bare, unpassivated (-111) surface of the monoclinic polymorph of HfO2, surface Hf atom (bonded to 6 O, and to Cl of the adsorbate; 1.3 Å below the adsorbate-free surface's top heavy atom) beside reacted HCl (split into Cl (on Hf) and H (on O)), coverage 0.76 × 10¹⁴ cm⁻² by PBEsol ΔSCF on r2SCAN+rVV10 geometries (remark: its lab check passed, but had no case like this; its calibration, in a metal, may not carry over; other products may be lower; less sure for a transition metal in a compound) -> Hf 4f7/2 XPS binding energy referred to the vacuum level of the surface before adsorption and calibrated to a single measured peak 21.34 eV